We ran r2SCAN on SrNiZn [C2/m, no. 12] and found that its NN Ni–Ni separation is 2.40 Å, its shortest Ni–Zn distance is 2.47 Å and its shortest Sr–Ni distance is 3.07 Å.
We ran r2SCAN on MgAg2Zn10 [Fmmm] and found that its NN Zn–Zn separation is 2.53 Å, its shortest Ag–Zn distance is 2.62 Å and its shortest Mg–Zn distance is 3.08 Å.
We ran r2SCAN on IrB3 [P63/mmc] and found that its NN B–B separation is 1.59 Å and its shortest Ir–B distance is 2.26 Å.
We ran r2SCAN on Sc4InSnN2 [P-6m2, no. 187] and found that its shortest Sc–N distance is 2.23 Å, its shortest Sc–Sn distance is 3.08 Å and its shortest Sc–In distance is 3.13 Å.
When Sr3Ir2Ge4 [C2/m, no. 12] is calculated with r2SCAN, the shortest Ir–Ge distance is 2.45 Å and the shortest Sr–Ge distance is 3.19 Å.
When Mg8Ir2Zn [C2/m, no. 12] is calculated with r2SCAN, the shortest Mg–Ir distance is 2.66 Å and the shortest Mg–Zn distance is 2.81 Å.
When Sr2PdSi2 [C2/m, no. 12] is calculated with r2SCAN, the NN Si–Si separation is 2.32 Å, the shortest Pd–Si distance is 2.50 Å and the shortest Sr–Si distance is 3.14 Å.
We ran r2SCAN on Th2TiN4 [Cmce, no. 64] and found that its shortest Ti–N distance is 1.99 Å and its shortest Th–N distance is 2.33 Å.
When Zr10Al6O [P-31m, no. 162] is calculated with r2SCAN, the shortest Zr–O distance is 2.36 Å, the NN Zr–Zr separation is 2.79 Å and the shortest Zr–Al distance is 2.87 Å.
When CaPt2GaSn [P4/nmm, no. 129] is calculated with r2SCAN, the shortest Pt–Ga distance is 2.54 Å, the shortest Pt–Sn distance is 2.62 Å and the shortest Ca–Pt distance is 3.29 Å.
We ran r²SCAN+U+rVV10 on InTi2Cl8 [C2/m, no. 12] and found that its shortest Ti–Cl distance is 2.21 Å and its shortest In–Cl distance is 3.11 Å.
We ran r²SCAN+rVV10 on Tl2Ca3F8 [C2/m, no. 12] and found that its shortest Ca–F distance is 2.22 Å and its shortest Tl–F distance is 2.63 Å.
We ran r2SCAN on Mg2Pt5Si [Pbam] and found that its shortest Pt–Si distance is 2.51 Å and its shortest Mg–Pt distance is 2.66 Å.
When KAgSeO4 [P31c, no. 159] is calculated with r2SCAN, the shortest Se–O distance is 1.64 Å, the shortest Ag–O distance is 2.31 Å and the shortest K–O distance is 2.82 Å.
We ran r2SCAN on Cu4Zn4Al [I4/mmm, no. 139] and found that its shortest Cu–Zn distance is 2.57 Å and its shortest Cu–Al distance is 2.61 Å.
We ran r2SCAN on Ca2PdPt4Sb3 [P-4m2, no. 115] and found that its shortest Pt–Sb distance is 2.52 Å, its shortest Pd–Pt distance is 2.68 Å and its shortest Ca–Pt distance is 3.31 Å.
When PrO [Fm-3m] is calculated with r2SCAN, the shortest Pr–O distance is 2.54 Å.
When YMgNi17 [R3m, no. 160] is calculated with r2SCAN, the NN Ni–Ni separation is 2.33 Å, the shortest Mg–Ni distance is 2.85 Å and the shortest Y–Ni distance is 2.90 Å.
We ran r2SCAN on NaCuCdF6 [P-31c] and found that its shortest Cu–F distance is 1.89 Å, its shortest Cd–F distance is 2.23 Å and its shortest Na–F distance is 2.33 Å.
We ran r2SCAN on Pd4Cu4Au3 [Immm, no. 71] and found that its shortest Pd–Cu distance is 2.54 Å, its shortest Cu–Au distance is 2.70 Å and its shortest Pd–Au distance is 2.74 Å.
We ran r2SCAN on Sc5TiAl4 [P4/mmm, no. 123] and found that its shortest Sc–Al distance is 2.92 Å and its shortest Sc–Ti distance is 3.02 Å.
When Y2MgRh5Si2 [P4/mbm, no. 127] is calculated with r2SCAN, the shortest Rh–Si distance is 2.37 Å, the shortest Y–Si distance is 2.80 Å and the shortest Mg–Rh distance is 2.82 Å.
When Mn2Fe2Ni2GaAl [P-4m2, no. 115] is calculated with r2SCAN, the shortest Mn–Ni distance is 2.49 Å, the shortest Ni–Al distance is 2.49 Å, the shortest Fe–Ga distance is 2.50 Å and the shortest Mn–Fe distance is 2.50 Å.
We ran r²SCAN+rVV10 on C6H11BrO2 [P2_1/c, no. 14] and found that its shortest H–O distance is 1.01 Å, its shortest C–H distance is 1.09 Å, its shortest C–O distance is 1.23 Å and its shortest C–Br distance is 1.98 Å.